First-principles data

the water-solvated [Pt(C3H4N2)(OH)4(H2O)] complex (octahedral, singlet, ligand bound by 1 ring N, protonated at ring N; ligand, in any protonation state: pyrazole) was studied in ωB97M-V/SMD//B3LYP-D4 with no outer waters, where its intrinsic atomic orbital charge on Pt equals 1.71 e, its intrinsic atomic orbital charge on the pyrazole ligand equals 0.27 e, its intrinsic atomic orbital charge on the water ligand equals 0.20 e, its mean intrinsic atomic orbital charge per hydroxide ligand equals -0.55 e and its intrinsic atomic orbital charge on the most positive H equals 0.447 e.
the water-solvated [Pt(CH2N5)2(H2O)2] complex (square planar, singlet, ligand bound by 2 ring N; ligand, in any protonation state: 5-aminotetrazolate) was studied in ωB97M-V/SMD//B3LYP-D4 with no outer waters, where its intrinsic atomic orbital charge on Pt equals 0.85 e, its mean intrinsic atomic orbital charge per 5-aminotetrazolate ligand equals -0.58 e, its mean intrinsic atomic orbital charge per water ligand equals 0.15 e and its intrinsic atomic orbital charge on the most positive H equals 0.448 e.